Computed values

Calculations on melt-quenched amorphous Ge–Te–Se (30 at.% Ge, 54 at.% Te and 16 at.% Se) with r2SCAN with HSE06's shift (remark: a learned potential made the glass) yield an index of refraction (n) for 1550 nm light of 3.918.
With r2SCAN with HSE06's shift, we obtain for melt-quenched amorphous Ge–P–Te (15 at.% Ge, 6 at.% P and 79 at.% Te) (remark: a learned potential made the glass) an index of refraction (n) for 1550 nm light of 4.388.
Calculations on amorphous Ge20P12In8Se60 with r2SCAN with HSE06's shift (remark: a learned potential made the glass) yield an index of refraction (n) for 1550 nm light of 2.640.
Calculations on amorphous Ge11Ga8Se81 with r2SCAN with HSE06's shift (remark: a learned potential made the glass) yield an index of refraction (n) for 1550 nm light of 2.589.
With r2SCAN with HSE06's shift, we obtain for melt-quenched amorphous Ge–Si–As–Se (22 at.% Ge, 7 at.% Si, 11 at.% As and 60 at.% Se) (remark: a learned potential made the glass) an index of refraction (n) for 1550 nm light of 2.583.
With r2SCAN with HSE06's shift, we obtain for melt-quenched amorphous Ge–As–Se–S (40 at.% Ge, 13 at.% As, 23 at.% Se and 24 at.% S) (remark: a learned potential made the glass) an index of refraction (n) for 1550 nm light of 3.011.
Calculations on amorphous Ge16As11Se73 with r2SCAN with HSE06's shift (remark: a learned potential made the glass) yield an index of refraction (n) for 1550 nm light of 2.596.
Calculations on melt-quenched amorphous Sb–Se (53 at.% Sb and 47 at.% Se) with r2SCAN with HSE06's shift (remark: a learned potential made the glass) yield an index of refraction (n) for 1550 nm light of 4.395.
Calculations on melt-quenched amorphous As–Se–S (25 at.% As, 70 at.% Se and 5 at.% S) with r2SCAN with HSE06's shift (remark: a learned potential made the glass) yield an index of refraction (n) for 1550 nm light of 2.782.
Calculations on amorphous Ge31Te50S19 with r2SCAN with HSE06's shift (remark: a learned potential made the glass) yield an index of refraction (n) for 1550 nm light of 3.701.
With r2SCAN with HSE06's shift, we obtain for melt-quenched amorphous Sb–Te–Se (32 at.% Sb, 62 at.% Te and 6 at.% Se) (remark: a learned potential made the glass) an index of refraction (n) for 1550 nm light of 4.889.
Calculations on melt-quenched amorphous Si–Sb–Te–Se (11 at.% Si, 7 at.% Sb, 55 at.% Te and 27 at.% Se) with r2SCAN with HSE06's shift (remark: a learned potential made the glass) yield an index of refraction (n) for 1550 nm light of 3.948.
Calculations on melt-quenched amorphous Sn–Ge–Te (14 at.% Sn, 24 at.% Ge and 62 at.% Te) with r2SCAN with HSE06's shift (remark: a learned potential made the glass) yield an index of refraction (n) for 1550 nm light of 4.647.
With r2SCAN with HSE06's shift, we obtain for melt-quenched amorphous Ge–Te–Se–S (18 at.% Ge, 22 at.% Te, 49 at.% Se and 11 at.% S) (remark: a learned potential made the glass) an index of refraction (n) for 1550 nm light of 2.858.
Calculations on melt-quenched amorphous Ge–As–Sb–Se (31 at.% Ge, 11 at.% As, 16 at.% Sb and 42 at.% Se) with r2SCAN with HSE06's shift (remark: a learned potential made the glass) yield an index of refraction (n) for 1550 nm light of 3.956.
Calculations on melt-quenched amorphous Ge–Si–Sb–Te (47 at.% Ge, 13 at.% Si, 9 at.% Sb and 31 at.% Te) with r2SCAN with HSE06's shift (remark: a learned potential made the glass) yield an index of refraction (n) for 1550 nm light of 4.554.